Calculated properties

| formula | space group | case | functional | remark | calculated smallest direct gap [eV] |
|---|---|---|---|---|---|
| BSi2As | I-42d | +1% biaxial strain in the (100) plane | Hartree-Fock | doubtful | 6.057 |